Simulation summary

formula	symmetry	case	functional	result
antifluorite Be2B	Fm-3m	(111) surface, 7.9 Å film	DFT-PBEsol	surface energy 1.93 J/m²
3R-CaSi2	-	(10-11) face, film thickness 19.4 Å	DFT (r2SCAN)	work function 3.95 eV